Simulation summary

formula, case, functional, remark, log10 of the first-order pre-exponential factor for reaction of the adsorbed species in s⁻¹ at 250 °C, log10[k(250 °C)/s⁻¹] for the adsorbed precursor state reacting
"amorphous SiO2 with 4.1 OH per nm², carrying the product of O-H* + Mo(C6H6)2 → O-Mo(C6H6)(C6H6·H)*", "reaction Mo(C6H6)(C6H6·H)* + H2 → Mo(C6H6·H)(H2)* + C6H6 (with further changes of bonds, with the co-reactant's H-H bond parted), 1.45 nm² cell, gas at 10 Pa", transition-state theory on r2SCAN+rVV10, "not checked against measurements; a lower path may exist; from a constrained structure, not a true saddle; one patch of a glass that a learned potential made; the precursor's own reaction is doubtful; the slab has a lower form; with estimated vibrations", 11.7, 0.6
bare Ru(0001), "reaction [C6H5N]H* + Ta(NMe2)5 → [C6H5N]Ta(NMe2)4* + HNMe2 (Ta(NMe2)5 = pentakis(dimethylamido)tantalum) at a full inhibitor layer of aniline (bound by aniline → C6H6N* + ½ H2; 1.9 per nm²), 1.57 nm² cell, gas at 10 Pa", transition-state theory on r2SCAN+rVV10, not checked against measurements; with estimated vibrations, 9.0, -0.6